* Y4C2SbAs in P-6m2: optB88-vdW DOS within ~0.2 eV of E<sub>F</sub> 0.317 states/eV per atom
* Sc2NbAlC in P4/mmm: rev-vdW-DF2 DOS within ~0.2 eV of E<sub>F</sub> 0.592 states/eV per atom
* Sr2CuO3 in Immm, +2.4% biaxial strain in the (001) plane: PBEsol DOS within ~0.2 eV of E<sub>F</sub> 0.113 states/eV per atom, E(ε) − E(0) 8.998 meV per atom, mean biaxial stress (tension positive) 4.021 GPa
* Rh<sub>2</sub>CuIn<sub>3</sub> in Cmmm: HSE06 DOS within ~0.2 eV of E<sub>F</sub> 0.303 states/eV per atom
* Ni<sub>2</sub>In<sub>2</sub>Sb in P-3m1, on the lattice of Au2In2Sb: WC DOS within ~0.2 eV of E<sub>F</sub> 0.624 states/eV per atom
* Si<sub>5</sub>C in I-4m2, on the lattice of Ge5C: r2SCAN DOS within ~0.2 eV of E<sub>F</sub> 0.020 states/eV per atom
* HfZrAuAg in P4mm: HISS DOS within ~0.2 eV of E<sub>F</sub> 0.408 states/eV per atom, mean Fermi speed 5.433 10⁵ m/s
* MnCuGa in P6<sub>3</sub>/mmc: mBEEF DOS within ~0.2 eV of E<sub>F</sub> 0.485 states/eV per atom, spin polarization near E<sub>F</sub> -54.66 %, largest single-site spin moment (m<sub>max</sub>) 3.736 μB
* Ti<sub>5</sub>TaIr<sub>2</sub> in P-4m2: LAK DOS within ~0.2 eV of E<sub>F</sub> 1.020 states/eV per atom
* hcp elemental silver: LDA DOS within ~0.2 eV of E<sub>F</sub> 0.275 states/eV per atom, mean Fermi speed 13.54 10⁵ m/s
* MgCu in P4/mmm, on the lattice of MgNi: r2SCAN-L DOS within ~0.2 eV of E<sub>F</sub> 0.277 states/eV per atom, mean Fermi speed 11.63 10⁵ m/s
* PdRhIn<sub>2</sub> in P4/mmm: PBEsol DOS within ~0.2 eV of E<sub>F</sub> 0.488 states/eV per atom, mean Fermi speed 5.392 10⁵ m/s, arithmetic mean of the Voigt and Reuss shear moduli 38.11 GPa, modulus of elasticity (Hill average) 105.7 GPa, elastic tensor component C<sub>11</sub> 184.0 GPa, elastic tensor component C<sub>12</sub> 134.5 GPa
* BaMgPd<sub>2</sub>Al<sub>2</sub> in P-3m1: HSE06 DOS within ~0.2 eV of E<sub>F</sub> 0.473 states/eV per atom
* Ta<sub>5</sub>Sn in Cmmm: PBEsol DOS within ~0.2 eV of E<sub>F</sub> 0.718 states/eV per atom, arithmetic mean of the Voigt and Reuss shear moduli 67.17 GPa, modulus of elasticity (Hill average) 180.8 GPa, isotropically averaged Drude plasma energy 3.667 eV, ρ<sub>0λ</sub> averaged over transport directions 14.82 10⁻¹⁶ Ω m², ν (Hill average) 0.346
* AgYZn<sub>4</sub> in P6/mmm: r2SCAN DOS within ~0.2 eV of E<sub>F</sub> 0.464 states/eV per atom, isotropically averaged Drude plasma energy 5.956 eV, Drude ħω_p (ab-plane component) 6.106 eV, Drude plasma energy ħω_p along the c axis 5.641 eV, ρ<sub>0λ</sub> averaged over transport directions 10.72 10⁻¹⁶ Ω m², (ρλ)_ab 10.46 10⁻¹⁶ Ω m²
* CaLaCd<sub>2</sub> in Fm-3m: WC DOS within ~0.2 eV of E<sub>F</sub> 0.711 states/eV per atom, mean Fermi speed 4.645 10⁵ m/s